HSE06 ΔSCF on r2SCAN+rVV10 geometries gives an O atom (in C7H6O; bonded to C, and to Si of the surface) of reacted benzaldehyde (inserted into a surface Si-Si bond) on Cl-terminated Si(100)-(2×1) (one Cl per dimer atom) (coverage = 0.85/nm2) (remark: its lab check passed, but had no case like this; other products may be lower) an O 1s BE (vs. E_vac of the adsorbate-free surface, one-point calibration to experiment) of 537.29 eV. ωB97M-V//r2SCAN+rVV10 predicts that 3-hexyne adsorbed on α-cristobalite SiO2(101) with 4.9 single silanols per nm² (non-dissociative adsorption, θ = 0.61 nm⁻²) (remark: the same calculation in r2SCAN+rVV10 missed its lab check) has an adsorption energy E_ads (negative = exothermic) of -0.72 eV. LAK on r2SCAN geometries gives an O atom (bonded to 2 In, 1 Ga and 1 Zn; 2.57 Å from the defect) at an O vacancy holding one H (charge +1; as H on metal; the missing O was bonded to 1 In, 1 Ga and 2 Zn; nearest metals Zn at 1.7 Å, Zn at 1.9 Å, Ga at 2.2 Å, In at 2.5 Å and Zn at 3.1 Å) in low-density non-crystalline InGaZnO4 (mass density 4.75 g/cm³) (remark: such values missed their lab check; a learned potential made the glass) a ¹⁷O C_Q of 4.38 MHz. LC-ωPBE-D3(BJ)/SMD//B3LYP-D4 predicts that the aqueous cleavage of the Si-N bond of Si(OH)3-N(SiH3)2 (a cluster model of silicon nitride) by F⁻ (3 further explicit waters, etchant at 1 mol/L, an alternative to the lowest path found, associative path) (remark: this method missed its lab check; ωB97M-V's Si-N barriers are far below those from measured etch rates) has a Gibbs free energy barrier at 25 °C (largest rise from the reactants or any preceding minimum) of 90.6 kJ mol⁻¹. r²SCAN gives Nb on Mo's site in Mo (Im-3m) a point-defect relaxation volume from a 216-site supercell calculation of 2.1 Å³, a minimum interatomic distance between the defect atom and Mo of 2.75 angstrom and a net atomic charge of the Nb defect atom from Bader analysis of 0.69 e. DD-r2SCAN gives interstitial B in monoclinic HfO2 (P21/c) (net spin 1 μB at charge -2 and 0 μB at charge -3, in a metastable form at charge -3) (remark: one charge is never the lowest (negative U); such values missed their lab check) a vertical emission energy for radiative electron capture at charge state -2 of 0.18 eV and a vertical photoionization energy for electron emission from charge state -3 of 2.26 eV. r2SCAN+rVV10//rev-vdW-DF2 predicts that Ru–ring bond cleavage in Ru(cyclo[CH2CHCHCHCHCH])(CO)3* on Ru(0001) to give adsorbed Ru(CO)3 and adsorbed cyclo[CH2CHCHCHCHCH] (remark: the same calculation in rev-vdW-DF2 missed its lab check; the saddle is mainly another motion than the bond's breaking) has a transition-state energy relative to the adsorbed reactant of 0.16 eV. ωB97M-V//ωB97X-D3(BJ) gives the gas-phase dissociation SnEt2⁻ → SnEt + C2H5⁻ (remark: not checked against measurements) a dissociation energy D_0 of 3.19 eV. r²SCAN gives near-interface V_O for SiO2 on the polar c-plane faces of 4H-SiC (2.5 Å into the amorphous SiO2 from interface 2, the C face, (000-1), of 4H-SiC against SiO2, at a site bonded to 2 Si, Fermi level at the VBM of 4H-SiC, against O2 molecules) (remark: one site in one model; not checked against measurements) a ΔHf (q = +2) of 6.11 eV, a ΔHf (q = +1) of 6.44 eV, a ΔHf (q = 0) of 6.00 eV, a ΔHf (q = -1) of 9.20 eV and a ΔHf (q = -2) of 12.86 eV. ωB97X-D3(BJ) predicts that gaseous PtMe3(OH)⁺ (doublet, rearranged, cation of: hydroxotrimethylplatinum) has a zero-point vibrational energy of 3.451 eV. rev-vdW-DF2 gives one C atom filling a single Si vacancy 3.8 Å beneath the Co/Si-terminated (110) facet of CoSi2 (remark: this method missed its lab check on pure metals) a substitution energy E_subst with CH4 gas minus 2 H2 as the C source and solid Si as the Si sink of 3.72 eV. r2SCAN+rVV10 gives a surface O atom (bonded to H and 3 Al; donating an H bond to O; 0.1 Å below the adsorbate-free surface's top heavy atom) beside reacted acetylacetone (enol) (split into C5H7O2 (on Al) and H (on O)) on Al2O3(0001) (α phase, clean surface) (coverage = 0.73/nm2) (remark: other products may be lower) a length of the O–H bond of 0.98 angstrom, a minimum bond distance r_min(O–Al) of 1.83 angstrom, a d_max(O–Al) of 2.01 angstrom and a donated H-bond length (H···O) of 2.04 angstrom. PBE0-D3(BJ)//ωB97X-D3(BJ) gives non-resonant production of the Ag⁺/I⁻ ion pair by electron impact on gaseous AgI (remark: not checked against measurements) a thermodynamic energy threshold E_thr at 0 K of 7.05 eV. scalar-relativistic r2SCAN gives the Zn–Ba pair (neutral atoms, isolated) (lowest electronic state found, interaction energy divided by the bare nuclear Coulomb repulsion) (remark: not checked against measurements) a screening function at r = 0.7 Å of 0.0224, a screening function at r = 0.8 Å of 0.0153, a screening function at r = 0.9 Å of 0.0104, a screening function at r = 1 Å of 0.00722, a screening function at r = 1.1 Å of 0.00512 and a screening function at r = 1.2 Å of 0.00371. optB88-vdW//r2SCAN+rVV10 predicts that the reaction [C4H7O]* + Mo(cht)(CO)3 → [C4H7O]Mo(cht)(CO)2* + CO (Mo(cht)(CO)3 = tricarbonyl(cycloheptatriene)molybdenum) at a full inhibitor layer of butanal (bound by butanal → C4H7O* + ½ H2; 5.6 per nm²) on clean TiN(100) (supercell area of 1.78 nm²) (remark: not checked against measurements; a spectator ligand has slipped on or left its metal) has a saddle-point energy relative to the isolated reactants of 2.29 eV, a reaction energy to the adsorbed products, relative to the separated reactants of 1.85 eV and an energy of the separated products relative to the separated reactants of 1.92 eV. B3LYP-D4/C-PCM predicts that the third intermediate in the aqueous cleavage of the Si-N bond of SiF3-NHSi(OH)3 (a cluster model of silicon nitride) by OH⁻ (3 further explicit waters, etchant at 1 mol/L, associative path; at this point: adduct) has a distance between the central Si and the leaving N of 2.054 angstrom. rev-vdW-DF2 predicts that 1T-ZrSe2 (monolayer, free-standing), defect: Al adatom (remark: a further charge may be stable) has a stable charge state at midgap Fermi level of 1 e. r2SCAN+rVV10 predicts that the band of the Si-N stretch of NH2 bonded to Si (mixed with the motion of the slab's own bonds; one mode per cell) at the reacting site after the step N-H* + SiMe3(NMe2) → N-SiMe2(NMe2)* + CH4 on β-Si3N4(0001) covered with NH2 (6.0 nm⁻²) and NH (6.0 nm⁻²) (simulation cell of 1.5 nm²) (remark: not checked against measurements; the product may have lower forms) has an IIR per cell (E ⊥ surface) of 24 km/mol. rev-vdW-DF2 gives transfer of the cyclo-C(CH2)CHCHCHCH ligand from the Ir adatom of Ir(cyclo-C(CH2)CHCHCHCH)* to the Ir(111) surface a dTS(Ir-C), breaking bond of 2.20 angstrom, an absolute value of the transition-state imaginary frequency, frozen slab of 80 1/cm, a net charge on the adsorbate at the saddle point (Bader partitioning) of -0.28 e and a ZPE correction to Ea,fwd of -0.11 eV. PBEsol + Boltzmann transport with a constant mean free path predicts that HP-LaPtSn (structure optimized with r2SCAN) (remark: not checked against measurements) has a three-axis-averaged transverse orbital Δρ/ρ(0) at Bℓ = 100 T nm (ℓ the mean free path) of 1.2 %, a three-axis-averaged transverse orbital Δρ/ρ(0) at Bℓ = 1000 T nm (ℓ the mean free path) of 50 %, a three-axis-averaged longitudinal orbital magnetoresistance at Bλ = 100 T·nm of 0.27 % and a three-axis-averaged longitudinal orbital magnetoresistance at Bλ = 1000 T·nm of 5.3 %. CCSD(T)//ωB97X-D3(BJ) gives Cl⁻ formation from gaseous GeCl2(NH3) by electron-induced ion-pair dissociation, leaving GeCl(NH3)⁺ (remark: not checked against measurements) a thermodynamic energy threshold E_thr at 0 K of 6.90 eV. harmonic transition-state theory on r2SCAN+rVV10//rev-vdW-DF2 predicts that the surface step SiH2OH(ads) → SiH2(ads) + OH(ads) on CsCl-structured RuSi(110) with mixed Ru/Si termination (remark: the same calculation in rev-vdW-DF2 missed its lab check on barriers; the saddle is mainly another motion than the bond's breaking) has a decadic logarithm of the forward rate coefficient in s⁻¹ at 200 °C of -2.5, a decadic logarithm of the forward rate coefficient in s⁻¹ at 300 °C of 0.3, a decadic logarithm of the forward rate coefficient in s⁻¹ at 400 °C of 2.2 and a log10 of the reverse rate constant in s⁻¹ at 300 °C, per site at unit coverages of 9.3.